Task: estimate the GGA-PBEsol result for the (001) facet of cadmium hexafluorozirconate in No. 225 (film thickness 8.4 Å).
Answer: ionization potential 9.91 eV